DFT results

Q: What does r2SCAN with HSE06 band edges give for a Ba-on-Zr substitution in zirconium oxide (space group Pca2₁, #29) (remark: the host's gap may be too narrow; the carriers probably lie mostly on the host's atoms)?
A: The E(2−/0) - E_VBM is 1.49 eV and the E_CBM - E(2−/0) is 4.00 eV.

Q: What does r2SCAN with HSE06 band edges give for a Co interstitial in inverse spinel dizinc stannate (space group P4₁22, #91) (remark: a lower state may be missing; less sure for a partly filled d or f shell; the host's gap may be too narrow; the guest may have taken a host atom's site)?
A: The E(2+/3+) - E_VBM is 2.02 eV, the E_CBM - E(2+/3+) is 1.25 eV, the E(+/2+) - E_VBM is 3.15 eV and the E_CBM - E(+/2+) is 0.12 eV.

Q: What does HSE06 give for interstitial N in 2H-MoTe2 (space group P63/mmc) (remark: a lower state may be missing; this method missed its lab check)?
A: The E(0/+) - E_VBM is 0.37 eV and the E_CBM - E(0/+) is 0.84 eV.

Q: What does DD-r2SCAN give for an Al-on-Si substitution neighboring a H interstitial in zircon (ZrSiO₄) (minimum-energy configuration at every charge state) (remark: not checked against measurements)?
A: The E(0/+) - E_VBM is 0.97 eV, the ∂(ε(+1/0) − E_VBM)/∂P is -4 meV/GPa and the d[E_C − ε(+1/0)]/dP is 31 meV/GPa.

Task: estimate the DD-RSH-CAM result for vanadium (V, which isn't a vacancy) on Pb's site in tetragonal PbTiO3 (space group P4mm) (remark: less sure for a partly filled d or f shell; this method missed its lab check).
Answer: E(+/3+) - E_VBM 0.92 eV, E_CBM - E(+/3+) 2.94 eV, E(0/+) - E_VBM 2.65 eV, E_CBM - E(0/+) 1.21 eV, E(−/0) - E_VBM 2.99 eV and E_CBM - E(−/0) 0.87 eV

Task: estimate the r²SCAN result for Si on C's site next to interstitial C in C (space group Fd-3m) (in its lowest form at each charge).
Answer: E(0/+) - E_VBM 0.42 eV, ∂(ε(+1/0) − E_VBM)/∂P 1 meV/GPa and d[E_C − ε(+1/0)]/dP 5 meV/GPa

Q: What does r2SCAN with HSE06 band edges give for K on Ge's site in zinc-blende GeSi (space group F-43m) (remark: not converged with the cell's size)?
A: The E(−/0) - E_VBM is 0.74 eV and the E_CBM - E(−/0) is 0.35 eV.

Q: What does r2SCAN+rVV10 on r2SCAN geometries give for an additional Ni atom in BPSG containing three B and two P atoms for every 14 Si atoms (averaged over the lowest-energy site in each cell) (remark: not checked against measurements; the glass is a bond-switching model)?
A: The E(+/2+) - E_VBM is 1.41 eV, the E(0/+) - E_VBM is 3.83 eV and the E(−/0) - E_VBM is 3.92 eV.

Task: estimate the r²SCAN result for a C-on-O substitution neighboring a Lu-on-Hf substitution in monoclinic hafnium dioxide (space group P2₁/c, #14) (minimum-energy configuration at every charge state) (remark: its two charges lie on unlike sites or axes; not checked against measurements).
Answer: E(2+/3+) - E_VBM 1.79 eV, ∂(ε(+3/+2) − E_VBM)/∂P -42 meV/GPa and d[E_C − ε(+3/+2)]/dP 47 meV/GPa

Task: estimate the r2SCAN with HSE06 band edges result for a C interstitial in cubic zinc(II) sulfide (remark: a lower state may be missing; the host's gap may be too narrow).
Answer: E(0/+) - E_VBM 1.38 eV, E_CBM - E(0/+) 1.99 eV, E(−/0) - E_VBM 2.62 eV, E_CBM - E(−/0) 0.76 eV, E(2−/−) - E_VBM 3.06 eV and E_CBM - E(2−/−) 0.32 eV

Task: estimate the DD-r2SCAN result for a Sc-on-Si substitution in disilicon dinitride oxide (space group Cmc2₁, #36) (spin-polarized, total moment 2 μB at charge state +1 and 1 μB at charge state 0).
Answer: E(0/+) - E_VBM 0.92 eV and E_CBM - E(0/+) 7.13 eV

Task: estimate the r2SCAN+rVV10 with spin–orbit coupling result for Co on Pd's site in free-standing monolayer PdS2 (pentagonal) (remark: such values missed their lab check).
Answer: E(−/0) - E_VBM 1.83 eV, E_CBM - E(−/0) -0.42 eV and CTL (0/-1) w.r.t. vacuum -3.91 eV

Q: What does HISS give for interstitial Mo in zinc-blende GaAs (space group F-43m) (net spin 1 μB at charge +1 and 0 μB at charge 0) (remark: this method missed its lab check)?
A: The E(0/+) - E_VBM is 1.10 eV and the E_CBM - E(0/+) is 0.61 eV.

Task: estimate the r²SCAN result for a Li-on-Ga substitution neighboring a Zn-on-Ga substitution in wurtzite gallium mononitride (space group P6₃mc, #186) (total spin moment of 1 μB in the 0 charge state and 2 μB in the -1 charge state, with a metastable structure in the 0 charge state) (remark: may be a broken-symmetry spin state; this method missed its lab check).
Answer: E(−/0) - E_VBM 0.15 eV and E_CBM - E(−/0) 2.21 eV

Task: estimate the HSE06 result for an As interstitial in ordered Mg₀.₂₅Zn₀.₇₅Se (space group P-43m, #215) (ordered phase of the alloy) (remark: a lower state may be missing; the host's gap may be too narrow; this method missed its lab check).
Answer: E(−/+) - E_VBM 1.76 eV and E_CBM - E(−/+) 0.88 eV

Task: estimate the r2SCAN with HSE06 band edges result for Sb on Ga's site in Ga3AlP4 (space group P-43m) (an ordered alloy).
Answer: E(+/2+) - E_VBM 1.00 eV, E_CBM - E(+/2+) 1.28 eV, E(0/+) - E_VBM 1.45 eV and E_CBM - E(0/+) 0.84 eV